DFT (r2SCAN) gives a (111)-oriented B2 GaRh surface (top layer Ga, then Rh) a work function of 4.76 eV.
r2SCAN with HSE06 band edges gives the point defect O_i in strontianite (strontium carbonate) (in the growth regime where the defect forms most readily) a formation energy with Fermi level in mid gap of 2.51 eV.
r2SCAN+rVV10 gives the (0001) surface of Mg2Ga2Se3S2 (P-3m1) (ending in Se over Ga, from the bulk band edges) an electron affinity of 3.97 eV.
CCSD(T) embedded in RPA+ predicts that C migration by the interstitial mechanism in ZrO2 (monoclinic, charge +4) (remark: this method missed its lab check) has a migration barrier (along [0 0 1]) of 0.92 eV.
DFT (r2SCAN) gives the (010) surface of Ca2CuGe2 (C2/m) (ending in Ca2CuGe2 over Ca2CuGe2) a tensile surface stress averaged over directions of 0.4 N/m.
hybrid DFT (HSE06) gives a Si_Hf-Si_Hf pair in hafnium silicate (I4_1/amd) (remark: Si_Hf–Si_Hf(+4) may not be converged; the host may rearrange around Si_Hf(+2)) a binding energy (positive if they attract) (Fermi level at the valence band's top) of 1.30 eV.
r2SCAN+rVV10 gives a (110)-oriented Hg4S3Te surface (Pmn2_1) (top layer HgS, then Hg) a surface energy of 0.27 J/m2.
DD-RSH-CAM gives interstitial I in Cs2TeI6 (Fm-3m) a transition level above valence band (+1/0) of 1.78 eV, a transition level below conduction band (+1/0) of 0.48 eV, a transition level above valence band (0/-1) of 1.84 eV and a transition level below conduction band (0/-1) of 0.42 eV.
r2SCAN+U gives a (010)-oriented Fe3O12P3Sr surface (Imma) (top layer a half layer of O, then a half layer of SrPO2, a half layer of O and FeO2) an outer atoms move out from slab middle (O) of -0.23 Å.
r2SCAN+U gives vanadium sesquioxide (C2/c) an energy of formation of -2.52 eV/atom. Experiment gives V2O3 (corundum, R-3c) a formation enthalpy of -1218.8 kJ/mol, or -2.5264 eV/atom (298.15 K, combustion calorimetry).
hybrid DFT (HSE06) gives the (110) surface of Na2UTeO7 (Ama2) (ending in O over O and O, from the bulk band edges) an electron affinity of 3.97 eV.
r2SCAN with HSE06 band edges predicts that N on P's site in RuP3 (P-1) (site 2i at 0.16 0.78 0.34, in the growth that favours it most) has a formation energy with Fermi level in mid gap of 2.08 eV.